Calculated properties

[DFT-r2SCAN] tetragonal Al3PAs2 in I-4m2, #119: static dielectric constant κ = 10.0
[DFT-PBE] rhombohedral magnesium titanate in R3c, #161, at the lattice parameters of MgSiO3: static dielectric constant κ = 17.7; vs measured: unstrained MgTiO3 (R-3): static permittivity = 17